Simulation summary

compound, case, method, remark, oxygen-17 quadrupolar coupling C_Q [MHz]
amorphous InGaZnO4 of low density (5.24 g/cm³), "O atom (bonded to 2 Ga and 1 Zn; 3.33 Å from the defect) at interstitial H (charge +1; as a hydroxyl; nearest metals Ga at 2.4 Å, Zn at 2.7 Å, Zn at 2.9 Å, Zn at 2.9 Å and Ga at 3.1 Å)", HSE06 on r2SCAN geometries, such values missed their lab check; a learned potential made the glass, -4.04